* trigonal Li₂ZrF₆, neutral interstitial Cu, 27-atom supercell, referenced to the pure elements: SevenNet-0+D3(BJ) (machine-learned potential) formation energy 3.67 eV
* tetragonal ordered Zr₀.₇₅Ti₀.₂₅O₂ (I-42m, no. 121), neutral interstitial H, 24-atom supercell, referenced to the pure elements: PBE (remark: doubtful: it includes the strain energy of another functional's geometry) formation energy 2.13 eV
* monoclinic Lu₃In₂N₅ (C2/m, no. 12), neutral N-site vacancy (site 3 of 3), 30-atom supercell, referenced to the pure elements: PET-OMAD-S (machine-learned potential) formation energy 1.25 eV
* AlB2-type TiB₂, neutral B-site vacancy, titanium-rich, 24 atoms/cell: RPBE (remark: doubtful: it includes the strain energy of another functional's geometry) formation energy 1.92 eV